DFT results

compound & space group & case & functional & remark & result \\
\hline
4H-SiC (P63mc) with Mn on 1.56% of the Si sites (7.6×10²⁰ cm⁻³) & - & periodic array of neutral dopants, site beside 4 C (quasi-cubic), at the undoped r2SCAN lattice, site symmetry 3m, no spin-orbit coupling & TASK on r2SCAN geometries & not checked against measurements; another form is close in energy, and other methods may prefer it; one dopant per cell can't show mixed charge states & number of free carriers per dopant in the host's bands 0.00 \\
indium gallium oxide (amorphous, 1 In per 1 Ga) & - & O atom (bonded to 2 In and 1 Ga; 2.97 Å from the defect) (the higher in shift of 2 such) at an O vacancy (charge +2; the missing O was bonded to 1 In and 2 Ga; nearest metals Ga at 1.7 Å, Ga at 1.8 Å, In at 2.1 Å, Ga at 2.9 Å and Ga at 3.2 Å) & DFT-r2SCAN & not checked against measurements; a learned potential made the glass; includes a lasting rearrangement of the glass; without the cell's charged background, about 0.2 eV higher per unit of positive charge; with the core hole its sign may differ & initial-state O 1s binding-energy shift (relative to its element's mean in the defect-free film) 0.08 eV; initial-state O 1s binding-energy shift (relative to the same atom without the defect) -0.01 eV \\
amorphous In-Ga oxide (In:Ga = 2:1) & - & In atom (bonded to 6 O; 3.02 Å from the defect) at an O vacancy holding one H (charge -1; as H on metal; the missing O was bonded to 2 In and 1 Ga; nearest metals Ga at 1.5 Å, In at 2.0 Å, In at 2.6 Å, In at 3.2 Å and Ga at 3.2 Å) & DFT-r2SCAN & such values missed their lab check, which had only other elements; a learned potential made the glass; it may ionize in a larger cell; metals trap two of the electrons, and in HSE06 such forms are almost never as stable as charge +1 & quadrupole coupling C_Q of ¹¹⁵In 234 MHz; field-gradient asymmetry η 0.58 \\
HfZrO4 & Pc & nitrogen-yttrium pair (N_O–Y_Zr), polar orthorhombic phase, Hf and Zr in alternate (001) planes, charge 0, at a 3-fold site of O, C1 symmetry, local vibrational mode: the only one & RPBE at r2SCAN's lattice & its lab check passed, but had no case like this; may lie within the host's longitudinal optical band & harmonic wavenumber 793 cm-1 \\
clean h-La2O3(0001) surface & - & Cl atom (bonded to 2 La of the surface) of reacted Si2Cl6 (split into Cl4Si2 (on La and O) and 2 × Cl (on La)), coverage 0.83 per nm² & r2SCAN on r2SCAN+rVV10 geometries & other products may be lower; a little less sure, as it converged slowly & Bader charge of Cl (with the core hole, counting its charge) 0.01 e; adsorbate's gain of Bader electrons with the core hole (which overstates the charge transfer) 0.17 \\
clean (110) surface of tungsten & - & C atom (bonded to 3 H and N; C-N 1.46 Å; one of 4 alike) of intact adsorbed Sn(NMe2)4, coverage 0.88 per nm² & RPBE ΔSCF on r2SCAN+rVV10 geometries & not checked against measurements; at best metastable, as a reacted form is lower & core-level C 1s binding-energy shift (relative to C bonded to 3 H and N in gaseous Sn(NMe2)4, after adding the adsorbate-free surface's work function) -1.03 eV \\
cubic Ta & Im-3m & P–vacancy complex, P next to 14 Ta & DFT-r2SCAN & - & shortest P-Ta distance 2.83 Å; distance of P from the nearest ideal Ta site (a vacated one) 0.00 Å \\
CH2CHCH/RhSi(011) (MnP-type, b < a < c setting, Si-terminated) with 10.1 Si/nm² preadsorbed & - & 1.58 nm² cell & RPBE//rev-vdW-DF2 & the same calculation in rev-vdW-DF2 missed its lab check on clean surfaces; the search may have missed a lower arrangement of the layer & formation energy (against CH4(g) and H2(g)) 3.30 eV; change in adsorption energy from the clean surface (positive if weaker) -0.21 eV \\
TiO2:Mg (rutile, 1 Mg_Ti + 1 V_O in 8 f.u.) & - & lowest arrangement found, (101) film clamped to the lattice of SnO2, space group P1, the ideal rutile cell's axes & r2SCAN+rVV10 & not checked against measurements; for one orientation of the dopants; the film keeps a shear from its dopants' order & lattice constant a 4.721 Å; lattice constant b 4.748 Å; lattice constant c 2.964 Å \\
near-interface N-Si2 dangling bond in the Si3N4/Si(001) system & - & 3.0 Å into the amorphous Si3N4 from interface 1, total charge 0, reaction: N-H + H′2 → N-H′ + HH′ & r2SCAN+rVV10 & one path at one site in one model; not checked against measurements & forward barrier 2.00 eV \\
β-Ga2O3 & C2/m & beryllium-vacancy pair (Be_Ga–v_O), charge 0, spin 1/2, on the Ga site with 4 O at a mean 1.84 Å and the O site with 3 Ga at a mean 1.91 Å, about Cs symmetry, nucleus: O with 4 Ga at 1.88 to 2.07 Å, 2.06 Å from the atom with the most spin & DFT-HSE06 & this charge is never the stable one & isotropic ¹⁷O hyperfine coupling a -144 MHz; axial ¹⁷O hyperfine coupling b (A∥ = a + 2b) -9.64 MHz; quadrupole coupling eQVzz/h of ¹⁷O -2.54 MHz; field-gradient asymmetry η 0.16; net spin on the atom (in its Voronoi cell) 0.077 electrons; net s spin on the atom (in its PAW sphere) 0.016 electrons \\
elementary step NH3* → NH2* + H* on Ir(211) precovered with 1.6 cyclopentadienyl groups per nm² & - & 1.82 nm² cell & rev-vdW-DF2 & not checked against measurements & reaction energy (each species adsorbed separately) -0.68 eV \\